First-principles data

KGdMnS3 in Cmcm by HSE06 => calculated energy band gap 3.03 eV
Mg2RhZn in Pm by r2SCAN => shortest Mg–Zn bond length 2.59 Å, shortest Rh–Zn bond length 2.60 Å, shortest Mg–Rh bond length 2.68 Å